1. TaIr2 (space group Cmmm), -1.5% uniaxial strain along [100]: PET-OMat-S (machine-learned potential) V/N 15.4 Å^3/atom
2. Mg2CdZn2Se5 (space group I-4m2): SevenNet-0 (machine-learned potential) V/N 26.2 Å^3/atom